First-principles data

## pristine iridium (111) substrate, surface Ir atom (bonded to 9 Ir, and to Hf of the adsorbate; 0.1 Å above the adsorbate-free surface's top heavy atom) beside the adsorbed product of the step Hf(NMe2)4 → Hf(NMe2)3* + NMe2*, coverage 0.98 per nm²
r²SCAN on r²SCAN+rVV10 geometries results
remark: the product may have lower forms
ground-state q_Bader(Ir): -0.42 e
net Bader charge of the core-ionized iridium atom, core-hole charge included: -0.54 e